Simulation summary

an O vacancy in amorphous In-Ti oxide (In:Ti = 5:1) by HSE06 (relaxed in HSE06) (remark: a learned potential made the glass; probably too shallow; leaves out levels buried in the valence band; some of its traps are shallow in r2SCAN, and may ionise in a larger cell) → σ_sites of the occupied KS defect level, charge 0 0.37 eV
a 4-layer stack of WSe2 in AbA CaC AcA CbC stacking, sites lettered from the bottom, anions in capitals by optB86b-vdW (remark: not checked against measurements; sensitive to the choice of valence shells) → interlayer binding energy per interface 24.99 meV/Å^2
HBr on amorphous Si3N4 (4.3 F and 4.3 NH per nm²), coverage 0.86 per nm², intact by r2SCAN+rVV10 (remark: one small patch, and a learned potential made the glass; the surface is metastable, as it has a lower form; at best metastable, as a reacted form is lower in r2SCAN+rVV10) → shortest H···N hydrogen-bond distance (adsorbate Br-H donor) 1.79 angstrom, largest Br-H bond length change upon adsorption 0.063 angstrom
amorphous Ga2O3, Ga atom (bonded to 4 O; to 5 O without the defect; 2.49 Å from the defect) at an O vacancy (charge +2; the missing O was bonded to 3 Ga; nearest metals Ga at 1.6 Å, Ga at 2.5 Å, Ga at 2.7 Å, Ga at 3.2 Å and Ga at 3.3 Å) by LAK on r2SCAN geometries (remark: such values missed their lab check; a learned potential made the glass) → ⁷¹Ga quadrupolar coupling constant C_Q -17.8 MHz
InGaZnO4 (indium gallium zinc oxide) (P2/m, #10), tungsten–nitrogen complex (W_{In}–N_{O}), Ga and Zn ordered in rows, charge +1, spin 1/2, on the In site with 6 O at a mean 2.19 Å and the O site with 1 Ga and 3 In at a mean 2.15 Å, about Cs symmetry, nucleus: Zn with 4 O at 1.96 to 2.02 Å, 3.64 Å from the atom with the most spin, mean of 2 alike by r2SCAN on HSE06 geometries (remark: sensitive to the k-mesh; the isotropic part lacks core polarization) → ⁶⁷Zn Fermi contact parameter a 3.50 MHz, ⁶⁷Zn anisotropic hyperfine constant b (A∥ = a + 2b) 0.27 MHz
S-covered Ag(111) at a coverage of 3.5 S atoms/nm², starting from the clean surface, reaction H2S(g) → S(surface) + H2(g), 0.86 nm² cell by r2SCAN+rVV10 (remark: this method missed its lab check) → average reaction energy from zero to this coverage -0.61 eV
CdSe (P63mc), wurtzite structure, in shear on (0001) along [2-1-10], other stresses relaxed by RPBE (remark: not checked against measurements) → engineering shear strain γ at the ideal shear strength 31.5 %
amorphous In-Zn-O with In:Zn = 2:1, O atom (bonded to 3 In; to 3 In and 1 Zn without the defect; 3.74 Å from the defect) at interstitial H (charge -1; as H on metal; nearest metals Zn at 1.6 Å, Zn at 1.7 Å, In at 2.9 Å, In at 3.3 Å and Zn at 3.6 Å) by r2SCAN meta-GGA (remark: not checked against measurements; a learned potential made the glass; usually not the lowest form at this charge; includes a lasting rearrangement of the glass; without the cell's charged background, about 0.2 eV higher per unit of positive charge; with the core hole its sign may differ) → initial-state chemical shift of the O 1s binding energy from its mean in the defect-free film -0.26 eV, O 1s BE shift (initial state only, same atom, defective minus pristine) -0.42 eV
single Rh-for-Ni substitution 1.4 Å under the terminating Al plane of NiAl(100) by rev-vdW-DF2 (remark: this method missed its lab check on pure metals) → segregation energy E_seg with respect to the same type of site at a depth of 4.3 Å (negative if this site is favoured) -0.07 eV
W on In's site near the interface of amorphous HfO2 on amorphous In3GaZn2O8, 0.7 Å into the amorphous In3GaZn2O8 from interface 2, at a site bonded to 6 O by HSE06 hybrid DFT (remark: one site in one model; one charge is only metastable; the glass itself may hold the carrier; includes a wider rearrangement of the stack; not converged with the cell's size; includes rebonding) → mass-weighted displacement ΔQ between charge states +3 and +1 21.5 amu^½ Å
one S atom on free-standing monolayer h-BN, Stone–Wales defected, the relaxed defect's two sides differ, and one is called the upper, where it lands from above by r2SCAN+rVV10 (remark: bonds of the sheet break open; the atom heals the defect) → height above the mid-plane of the sheet 1.97 angstrom, partial charge on S (Bader) -1.22 e, on-site magnetic moment of S within the PAW radius 0.00 Bohr magnetons, shortest distance between the guest S and the B atoms of the sheet 1.83 angstrom, maximum atomic displacement in the sheet 1.74 angstrom, net spin magnetisation 0.00 Bohr magnetons
cubic SrTiO3 (Pm-3m), Co on Sr's site, with the pure elements as reservoirs by r2SCAN with HSE06 band edges (remark: not checked against measurements) → formation energy for EF in the middle of the band gap 6.15 eV, most stable charge state with the Fermi level at midgap 0.00 e
amorphous In-Ga oxide (In:Ga = 1:5), Ga atom (bonded to 4 O at 1.81 to 1.94 Å), defect-free, quenched sample 7 by r2SCAN meta-GGA (remark: such values missed their lab check; a learned potential made the glass) → ⁷¹Ga quadrupolar coupling constant C_Q 16.8 MHz, EFG tensor asymmetry 0.71
the aqueous cleavage of the Si-O bond of Si(CH2Cl)(CH3)2-OSiH3 (a cluster model of a silylated oxide or low-k film) by OH⁻, 3 further explicit waters, etchant at 1 mol/L, associative path by r2SCAN-D4/SMD//B3LYP-D4 (remark: this method missed its lab check) → Gibbs energy change ΔG for forming the prereaction complex from the separated reactants at 25 °C 29.2 kJ/mol, free energy of the Si–O bond-forming transition state TS1 relative to the isolated reactants at 25 °C 63.2 kJ/mol, ΔG of the adduct intermediate with respect to the separate reactants at 25 °C 52.2 kJ/mol, ΔG‡(TS2) with respect to the separated reactants for Si–O bond scission at 25 °C 57.6 kJ/mol, relative Gibbs energy of the post-reaction complex (25 °C, separated reactants as zero) -5.4 kJ/mol
adsorbate-free 4H-SiC(11-20) surface, Si atom (in C4H12NSi; bonded to 2 C and N, and to C of the surface) of reacted SiMe3(NMe2) (split into C4H12NSi (on C and Si) and CH3 (on Si)), coverage 0.93 per nm² by r2SCAN+rVV10 (remark: other products may be lower) → bonded Si–C distance 1.87 angstrom, bonded Si–N distance 1.90 angstrom, d(Si–C_surf) 1.88 angstrom, z coordinate relative to the highest non-hydrogen atom of the slab without adsorbate 1.8 angstrom
short-circuited capacitor of (100)-oriented tetragonal ZrO2 (space group P42/nmc) with (110)-oriented platinum electrodes, 8 cation planes thick, clamped to the polar phase's lattice, pseudocubic indices, fourfold axis in the plane along the polar phase's long axis, fcc Pt strained to fit the film, abrupt single-domain model by PBEsol with a finer k-mesh on r2SCAN+rVV10 geometries (remark: the same calculation in HSE06 missed its lab check; the electrode is strained by up to 5.3%; an electrode reconstructed) → n-type Schottky barrier height ΦBn (mean of the two interfaces) 1.65 eV, mean Schottky barrier for holes at the two interfaces 2.35 eV
reaction Cu(cod)* → Cu(cyclo[CH2CH2CHCHCH2CHCHCH])* + H* on Al/Cu-terminated η2-CuAl(001) (axes b < c < a), cod: 1,5-cyclooctadiene by r2SCAN+rVV10//rev-vdW-DF2 (remark: this method puts whole depositions too far uphill) → reaction energy with each species adsorbed separately 0.64 eV
gas-phase dissociative ionization e⁻ + Y(NHMe)3 → Y(NHMe)2 + NHMe⁺ (rearranged) + 2 e⁻ by B2GP-PLYP-D3(BJ)//ωB97X-D3(BJ) (remark: not checked against measurements) → thermochemical reaction threshold ΔE(0 K) 9.74 eV
rutile TiO2 (P42/mnm), Pt on Ti's site, charge +1, spin 1/2, about C1 symmetry, nucleus: Pt with 6 O at 1.90 to 1.99 Å, part of the defect, 1.9 Å from the atom with the most spin by r2SCAN on HSE06 geometries → spin density integrated over the atom's Voronoi cell 0.310 electrons
EtOH adsorbed on bare monoclinic ZrO2(001), coverage 0.93 per nm², intact by HSE06-D3//r2SCAN+rVV10 (remark: the surface is metastable, as it has a lower form; at best metastable, as a reacted form is lower in r2SCAN+rVV10) → ΔE_ads (negative means binding) -1.71 eV
Si vacancy near the interface of Al2O3 on the (0001) face of 4H-SiC, 3.3 Å into the 4H-SiC from interface 1, the Si face, (0001), of 4H-SiC against Al2O3, at a site bonded to 4 C by HSE06 hybrid DFT (remark: one site in one model; the defect moves or rebonds away from this site; this method missed its lab check) → effective correlation energy U for defect charge q = +1 0.72 eV, effective correlation energy U for defect charge q = 0 -0.01 eV, effective correlation energy U for defect charge q = -1 0.13 eV
Ni substituting for Rh at the Σ5 (310)[001] symmetric tilt grain boundary in CsCl-type RhAl, one solute atom per 0.84 nm² by RPBE (remark: not checked against measurements) → solute-induced change in the work of separation per solute atom in the Rice-Wang model, lowest-energy site on either fracture surface (negative = embrittling) 0.16 eV
Ti (P6_3/mmc, #194), Zn dissolved by r2SCAN meta-GGA (remark: this method missed its lab check) → equilibrium activation enthalpy of interstitial diffusion, with its most stable site as the zero of energy 2.74 eV
AlN (aluminum nitride), rhenium substituting for aluminum, charge +3, spin 1/2, about Cs symmetry by PBEsol on HSE06 geometries → N↑ − N↓ summed over all Al atoms 0.10 electrons, N↑ − N↓ summed over all N atoms 0.30 electrons, N↑ − N↓ summed over all Re atoms 0.60 electrons